Task: estimate the rVV10 result for Sb2Se2Te in R-3m (+2% uniaxial strain along [0001]).
Answer: total energy per atom referenced to zero strain 1.224 meV atom⁻¹ and σ (uniaxial, tension positive) 0.639 GPa